| compound | symmetry | theory | result |
|---|---|---|---|
| Lu12FeNi2Al2 | I4/mmm | PBE | net magnetic moment 0.00 μB/atom |
| LaLu<sub>2</sub>NbO<sub>7</sub> | Cmcm, no. 63 | optB88-vdW | calculated smallest direct gap 2.851 eV |